First-principles data

With optB88-vdW, we obtain for monoclinic C$_6$H$_8$N$_2$O$_2$ (No. 14) (biaxially strained by +1.2% in the (001) plane) (remark: doubtful: the cell may not be fully relaxed) a m$_e$* of 2.75 m₀.
Calculations on monoclinic Cd$_6$S$_2$Se$_3$Te (No. 8) with DFT-LDA (remark: doubtful: the gap is so narrow that the bands may be inverted) yield a m$_e$* of 0.05 m₀.